Calculated properties

1. Re2Se3Te (P-6m2): rev-vdW-DF2+SOC (remark: doubtful) density of states within about 0.4 eV of the Fermi level 0.831 states/eV per atom, largest spin moment on one atom 0.074 μB, largest orbital moment on one atom, in size 0.035 μB
2. Co6HfTaTiSi6 (Fmm2), at 15 GPa: PBEsol density of states within about 0.4 eV of the Fermi level 0.496 states/eV per atom
3. cubic MnZn$_{12}$ (Im$\bar{3}$): r2SCAN density of states within about 0.4 eV of the Fermi level 0.355 states/eV per atom, spin polarisation near the Fermi level -9.87 %, largest spin moment on one atom 3.611 μB
4. R-phase NiTi (P$\bar{3}$), uniaxial [0001] strain of -0.5%: HSE06 (remark: doubtful: the cell may not be fully relaxed) density of states within about 0.4 eV of the Fermi level 0.693 states/eV per atom, energy relative to the unstrained cell 0.155 meV/atom, uniaxial stress, positive in tension -0.492 GPa
5. trigonal Cr$_{4}$TiSe$_{8}$ (P$\bar{3}$m1): PBEsol density of states within about 0.4 eV of the Fermi level 0.474 states/eV per atom, spin polarisation near the Fermi level 45.08 %, largest spin moment on one atom 2.569 μB
6. orthorhombic Pt$_{2}$NiCu$_{9}$ (Cmmm), (001) in-plane biaxial strain of +3%: WC density of states within about 0.4 eV of the Fermi level 0.558 states/eV per atom
7. Au2CuAlTe4 (Aem2): r2SCAN density of states within about 0.4 eV of the Fermi level 0.520 states/eV per atom, energy relative to the I-42m order 5.535 meV/atom
8. AgBi2F8 (C2/m), at 10 GPa: PBEsol density of states within about 0.4 eV of the Fermi level 0.497 states/eV per atom
9. orthorhombic IrCoNi$_{2}$Al$_{4}$ (Pmmm): r2SCAN (remark: doubtful: the cells may be in different spin or electronic states, so their differences needn't come from the stated change) density of states within about 0.4 eV of the Fermi level 0.324 states/eV per atom, energy relative to the Pmm2 order -13.54 meV/atom
10. Y6PbGe3Si4 (P1), -1.5% biaxial strain in the (001) plane: mBEEF density of states within about 0.4 eV of the Fermi level 0.397 states/eV per atom
11. monoclinic ZnVO$_{3}$ (C2/c), spin-restricted: PBEsol density of states within about 0.4 eV of the Fermi level 0.653 states/eV per atom, energy relative to the ferromagnetic start 112.2 meV per V atom
12. orthorhombic SnSb (tin antimonide) (Pmna): HSE06 density of states within about 0.4 eV of the Fermi level 0.419 states/eV per atom
13. In4Al3N4Sb3 (R3m): PBEsol density of states within about 0.4 eV of the Fermi level 0.276 states/eV per atom
14. Lu2NO (P4/mmm): r2SCAN density of states within about 0.4 eV of the Fermi level 0.212 states/eV per atom, energy relative to the R-3m order 32.22 meV/atom
15. monoclinic Co$_{3}$Pt$_{8}$ (C2/m): r2SCAN density of states within about 0.4 eV of the Fermi level 0.834 states/eV per atom, spin polarisation near the Fermi level -33.10 %, largest spin moment on one atom 2.215 μB
16. trigonal Re$_{4}$S$_{5}$Se$_{2}$Te (P3m1): r2SCAN+D3(BJ) density of states within about 0.4 eV of the Fermi level 0.770 states/eV per atom
17. orthorhombic Zr$_{2}$TiV$_{6}$Mn$_{3}$ (Immm), uniaxial [001] strain of -0.5%: HSE06 density of states within about 0.4 eV of the Fermi level 0.658 states/eV per atom, energy relative to the unstrained cell 0.320 meV/atom, uniaxial stress, positive in tension -1.457 GPa
18. cubic V$_{12}$PbAs$_{3}$ (Fm$\bar{3}$): PBEsol density of states within about 0.4 eV of the Fermi level 0.893 states/eV per atom
19. tetragonal V$_{5}$W$_{3}$Pd$_{4}$ (I4mm), I4mm ordering, 50% unlike pairs: PBEsol density of states within about 0.4 eV of the Fermi level 0.796 states/eV per atom
20. La2Y3PdPt (P-1), +1.5% biaxial strain in the (001) plane: HSE06 density of states within about 0.4 eV of the Fermi level 0.937 states/eV per atom
21. monoclinic Sn$_{6}$S$_{5}$ (C2/m): HSE06 density of states within about 0.4 eV of the Fermi level 0.236 states/eV per atom
22. monoclinic Co$_{6}$NiPd (Pm): PBEsol density of states within about 0.4 eV of the Fermi level 0.991 states/eV per atom, spin polarisation near the Fermi level -59.25 %, largest spin moment on one atom 1.731 μB
23. monoclinic Sn$_{3}$Si$_{3}$C$_{4}$Ge$_{2}$ (Cm), ε$_{biax}$ = +1.6% in the (001) plane, all other strains zero: PBEsol density of states within about 0.4 eV of the Fermi level 0.187 states/eV per atom, energy relative to the unstrained cell 5.807 meV/atom, mean in-plane stress, positive in tension 3.493 GPa
24. Pb5S6 (C2/m): PBEsol density of states within about 0.4 eV of the Fermi level 0.488 states/eV per atom